| crystal | case | theory | remark | result |
|---|---|---|---|---|
| isolated neutral B–Pb atom pair | zero of energy at infinitely separated atoms, lowest electronic state obtained | scalar-relativistic PBE0 | not checked against measurements; lacks spin-orbit coupling, which matters here | E$_{int}$ at R = 0.8 Å 142.2 eV; E$_{int}$ at R = 0.9 Å 88.71 eV; E$_{int}$ at R = 1 Å 56.60 eV; E$_{int}$ at R = 1.1 Å 36.49 eV; E$_{int}$ at R = 1.2 Å 23.44 eV; E$_{int}$ at R = 1.3 Å 14.75 eV |
| isolated neutral Ti–Te atom pair | zero of energy at infinitely separated atoms, lowest electronic state obtained | scalar-relativistic r2SCAN | not checked against measurements; r2SCAN's free Ti atom has a configuration that isn't the lowest in CCSD(T) | E$_{int}$ at R = 1.6 Å 13.85 eV; E$_{int}$ at R = 1.8 Å 3.682 eV; E$_{int}$ at R = 2 Å -1.128 eV; E$_{int}$ at R = 2.2 Å -3.129 eV |
| an isolated pair of neutral Mg and I atoms | lowest electronic state found, relative to the separate atoms | scalar-relativistic MP2 | not checked against measurements | E$_{int}$ at R = 0.2 Å 11149.0 eV; E$_{int}$ at R = 0.25 Å 6880.9 eV; E$_{int}$ at R = 0.3 Å 4585.2 eV; E$_{int}$ at R = 0.35 Å 3196.4 eV; E$_{int}$ at R = 0.4 Å 2263.9 eV; E$_{int}$ at R = 0.45 Å 1638.5 eV |
| an isolated pair of neutral N and Si atoms | lowest electronic state found, relative to the separate atoms | scalar-relativistic ωB97M-V | not checked against measurements | E$_{int}$ at R = 0.4 Å 506.4 eV; E$_{int}$ at R = 0.45 Å 365.9 eV; E$_{int}$ at R = 0.5 Å 270.6 eV; E$_{int}$ at R = 0.6 Å 158.1 eV; E$_{int}$ at R = 0.7 Å 99.33 eV; E$_{int}$ at R = 0.8 Å 64.23 eV |
| isolated neutral Se–Au atom pair | zero of energy at infinitely separated atoms, lowest electronic state obtained | scalar-relativistic Hartree-Fock | not checked against measurements | E$_{int}$ at R = 1.4 Å 34.87 eV; E$_{int}$ at R = 1.5 Å 21.82 eV; E$_{int}$ at R = 1.6 Å 13.37 eV; E$_{int}$ at R = 1.8 Å 4.354 eV; E$_{int}$ at R = 2 Å 0.678 eV; E$_{int}$ at R = 2.2 Å -0.661 eV |
| isolated neutral Pd–Sb atom pair | zero of energy at infinitely separated atoms, lowest electronic state obtained | scalar-relativistic r2SCAN | not checked against measurements | E$_{int}$ at R = 2.4 Å -2.096 eV |
| an isolated pair of neutral He and F atoms | lowest electronic state found, relative to the separate atoms | scalar-relativistic LDA | not checked against measurements | E$_{int}$ at R = 0.6 Å 23.49 eV; E$_{int}$ at R = 0.7 Å 14.68 eV; E$_{int}$ at R = 0.8 Å 9.782 eV; E$_{int}$ at R = 0.9 Å 6.367 eV; E$_{int}$ at R = 1 Å 3.943 eV; E$_{int}$ at R = 1.1 Å 2.331 eV |
| isolated neutral Lu–Ir atom pair | zero of energy at infinitely separated atoms, lowest electronic state obtained | scalar-relativistic r2SCAN | not checked against measurements; lacks spin-orbit coupling, which matters here | E$_{int}$ at R = 1.1 Å 158.1 eV; E$_{int}$ at R = 1.2 Å 94.28 eV; E$_{int}$ at R = 1.3 Å 55.34 eV; E$_{int}$ at R = 1.4 Å 31.30 eV; E$_{int}$ at R = 1.5 Å 16.41 eV; E$_{int}$ at R = 1.6 Å 7.227 eV |
| isolated neutral Zn–Kr atom pair | zero of energy at infinitely separated atoms, lowest electronic state obtained | scalar-relativistic ωB97M-V | not checked against measurements | E$_{int}$ at R = 0.6 Å 977.8 eV; E$_{int}$ at R = 0.7 Å 558.2 eV; E$_{int}$ at R = 0.8 Å 318.2 eV; E$_{int}$ at R = 0.9 Å 191.0 eV; E$_{int}$ at R = 1 Å 120.3 eV; E$_{int}$ at R = 1.1 Å 78.46 eV |
| isolated neutral V–Fe atom pair | zero of energy at infinitely separated atoms, lowest electronic state obtained | scalar-relativistic CCSD(T) | not checked against measurements | E$_{int}$ at R = 0.6 Å 531.0 eV; E$_{int}$ at R = 0.7 Å 278.9 eV; E$_{int}$ at R = 0.8 Å 154.2 eV; E$_{int}$ at R = 0.9 Å 87.72 eV; E$_{int}$ at R = 1 Å 49.52 eV; E$_{int}$ at R = 1.1 Å 26.74 eV |
| an isolated pair of neutral Zr and Pb atoms | lowest electronic state found, relative to the separate atoms | scalar-relativistic PBE0 | not checked against measurements | E$_{int}$ at R = 0.35 Å 10995.0 eV; E$_{int}$ at R = 0.4 Å 7574.0 eV; E$_{int}$ at R = 0.45 Å 5301.1 eV; E$_{int}$ at R = 0.5 Å 3794.2 eV; E$_{int}$ at R = 0.6 Å 2093.3 eV; E$_{int}$ at R = 0.7 Å 1230.6 eV |
| isolated neutral Sc–Hf atom pair | zero of energy at infinitely separated atoms, lowest electronic state obtained | scalar-relativistic Hartree-Fock | not checked against measurements; lacks spin-orbit coupling, which matters here | E$_{int}$ at R = 1.6 Å 12.87 eV; E$_{int}$ at R = 1.8 Å 6.222 eV; E$_{int}$ at R = 2 Å 3.385 eV; E$_{int}$ at R = 2.2 Å 1.762 eV |
| isolated neutral Al–Zr atom pair | zero of energy at infinitely separated atoms, lowest electronic state obtained | scalar-relativistic r2SCAN | not checked against measurements; r2SCAN's free Zr atom has a configuration that isn't the lowest in CCSD(T) | E$_{int}$ at R = 0.9 Å 155.7 eV; E$_{int}$ at R = 1 Å 106.0 eV; E$_{int}$ at R = 1.1 Å 70.98 eV; E$_{int}$ at R = 1.2 Å 46.75 eV; E$_{int}$ at R = 1.3 Å 30.65 eV; E$_{int}$ at R = 1.4 Å 20.16 eV |
| isolated neutral Ca–Ni atom pair | zero of energy at infinitely separated atoms, lowest electronic state obtained | scalar-relativistic ωB97M-V | not checked against measurements | E$_{int}$ at R = 1.1 Å 38.21 eV; E$_{int}$ at R = 1.2 Å 22.83 eV; E$_{int}$ at R = 1.3 Å 13.29 eV; E$_{int}$ at R = 1.4 Å 7.534 eV; E$_{int}$ at R = 1.5 Å 4.136 eV; E$_{int}$ at R = 1.6 Å 2.162 eV |
| an isolated pair of neutral S and Pb atoms | lowest electronic state found, relative to the separate atoms | scalar-relativistic PBE0 | not checked against measurements | E$_{int}$ at R = 0.3 Å 7713.8 eV; E$_{int}$ at R = 0.35 Å 5213.9 eV; E$_{int}$ at R = 0.4 Å 3634.6 eV; E$_{int}$ at R = 0.45 Å 2591.0 eV; E$_{int}$ at R = 0.5 Å 1891.6 eV; E$_{int}$ at R = 0.6 Å 1076.9 eV |
| isolated neutral Ru–Pt atom pair | zero of energy at infinitely separated atoms, lowest electronic state obtained | scalar-relativistic LDA | not checked against measurements; lacks spin-orbit coupling, which matters here | E$_{int}$ at R = 1.1 Å 147.6 eV; E$_{int}$ at R = 1.2 Å 88.76 eV; E$_{int}$ at R = 1.3 Å 52.81 eV; E$_{int}$ at R = 1.4 Å 30.49 eV; E$_{int}$ at R = 1.5 Å 16.47 eV; E$_{int}$ at R = 1.6 Å 7.743 eV |